Computed values

formula  space group  method  Re ε<sub>r</sub> at 633 nm wavelength  imaginary part of the relative permittivity at 633 nm
C1 Ir1 Ru2 Sc1  P4/mmm  r2SCAN  21  18
As4 Ca2 Pd3 Zn1  P-4m2  r2SCAN  -1.5  7.3
CaLa3Cu2  Pmc21  r2SCAN  -9.1  19
B1 N1 Ni1 Y1  P4/nmm  r2SCAN  3.7  5.8
Ga1 Th2  I4/mcm  r2SCAN  -15  28
Ca4Pt2N  I4/mmm  r2SCAN  8.5  12
Ca1 Ni5 Sb3  Cmcm  r2SCAN  -6.1  15
Nb2NiSi2  C2/m  r2SCAN  6.5  22
Th2Rh5Ge2  P4/mmm  r2SCAN  1.5  27
Cu1 Mo1 Pt2  P4/mmm  r2SCAN  -0.11  28
RhCu5Au2  I4/mmm  r2SCAN  -13  20
Ni1 Pt1 Si4 Y2  Amm2  r2SCAN  0.84  16
In11 Sn1  P6/mmm  r2SCAN  -43  16
B1 Mg1  Fmmm  r2SCAN  -11  6.9
Au1 Ga2 La1 Pt1  P4/nmm  r2SCAN  -4.9  17
Mn1 Sc1 Zr2  I4/mmm  r2SCAN  -3.0  27
In1 N1 Y2 Zr1  P4/mmm  r2SCAN  7.0  21
Hf2 N1 Nb1 Ti1  P4/mmm  r2SCAN  0.93  20
Ga2 Sc1 Zr1  Amm2  r2SCAN  0.35  15
Al1 Au2 Zn1  P4mm  r2SCAN  -10  22
Al2 Ni1 Ti1  P4/mmm  r2SCAN  -1.7  19
Rh1 Ti1  Cmcm  r2SCAN  4.3  24
Ba3 In1 Pt8  R3m  r2SCAN  4.4  27
CaFeBN  P4/nmm  r2SCAN  5.1  7.6